Computed values

Nb2S4V (space group Pmma)
functional: r²SCAN
density: 5.02 g/cm³
energy above competing phases: -10 meV/atom
cohesive energy: 5.56 eV/atom

CsFeO2 (space group Ima2)
functional: r²SCAN+U
net moment: 0.00 μB per atom

chalcopyrite magnesium germanium arsenide
functional: r²SCAN+rVV10
net moment: 0.00 μB per atom

ordered Zr0.25Ti0.75MnFe (112) (space group P-4m2)
functional: r²SCAN
surface energy: 2.23 J/m²

MnMoN (space group Pmn2_1)
functional: r²SCAN
net moment: 0.00 μB per atom

Co2MnO3 (space group Imm2)
functional: r²SCAN+U
density: 4.98 g/cm³
energy above competing phases: 11 meV/atom

CsTlCrGeBr6 (space group I4/m)
functional: HSE
theoretical least direct gap: 0.91 eV

N12Ta7V3 (space group P-62m)
functional: the learned potential PET-OMATPES, at its own relaxed structure and not DFT's
volume in a learned potential, at its own relaxed structure: 10.55 Å³ per atom
formation energy in a learned potential, at its own relaxed structures: -1.240 eV per atom
energy above rivals in a learned potential, at its own relaxed structures: 56 meV per atom